First-principles data

With r²SCAN molecular dynamics, we obtain for one impact of a neutral 50 eV Ar atom on (0001) surface of α-quartz SiO2 with 9.7 geminal silanols per nm², after 6.3 OH/nm² have been substituted by F (incident along the normal, aimed at a point 0.1 Å from the highest Si atom, on a line that passes 1.10 Å from F 0.1 Å above the top and 1.50 Å from O 0.4 Å below the top, slab at 0 K) (remark: one trajectory, not a mean) a maximum depth d_max of Ar below the topmost host atom (negative above it) of -0.03 Å, a shortest distance reached between the projectile and any fluorine atom of 1.58 Å, a shortest distance reached between the projectile and any hydrogen atom of 1.87 Å, a shortest distance reached between the projectile and any oxygen atom of 1.75 Å, a shortest distance reached between the projectile and any silicon atom of 1.47 Å and a largest kinetic energy acquired by a recoiling Si atom of the target of 9.88 eV. With r²SCAN molecular dynamics, we obtain for one impact of a neutral 25 eV Ar atom on hydroxylated monoclinic HfO2(-111), with 2.3 terminal OH and 2.3 bridging OH per nm², after 4.6 exchanges per nm² of OH for F (incident along the normal, on a line that passes 1.81 Å from O 0.2 Å below the top and 0.91 Å from O 1.0 Å below the top, slab at 0 K) (remark: one trajectory, not a mean) a maximum depth d_max of Ar below the topmost host atom (negative above it) of 0.03 Å, a shortest distance reached between the projectile and any fluorine atom of 2.06 Å, a shortest distance reached between the projectile and any hafnium atom of 1.79 Å, a shortest distance reached between the projectile and any oxygen atom of 1.76 Å, a largest kinetic energy acquired by a recoiling O atom of the target of 5.79 eV and a largest kinetic energy acquired by a recoiling Hf atom of the target of 3.23 eV. Calculations on one impact of a neutral 50 eV Ar atom on a-Si3N4 with F and NH (rearranged structure) (at 30° polar incidence onto a 0 K slab, trajectory passing 1.59 Å from H 1.0 Å below the top and 1.66 Å from N 1.8 Å below the top) with RPBE molecular dynamics (remark: not checked against measurements; one trajectory, not a mean; a learned potential made the glass) yield a maximum depth d_max of Ar below the topmost host atom (negative above it) of 3.16 Å and a largest energy transferred to a single slab atom of 13.91 eV. With r²SCAN molecular dynamics, we obtain for one impact of a neutral 25 eV Ar atom on substrate-free graphene (incident along the normal, aimed at a point 0.1 Å from the highest C atom, on a line that passes 0.10 Å from C at the top and 1.36 Å from C at the top, slab at 0 K) (remark: one trajectory, not a mean) a maximum depth d_max of Ar below the topmost host atom (negative above it) of -0.75 Å, a shortest distance reached between the projectile and any carbon atom of 1.52 Å and a largest kinetic energy acquired by a recoiling C atom of the target of 2.92 eV.